First-principles data

rev-vdW-DF2 gives NH2 adsorbed on bare Ni(100) (coverage 1.04 per nm², intact) a min. d(N–Ni), adsorbate N to surface Ni of 1.90 Å.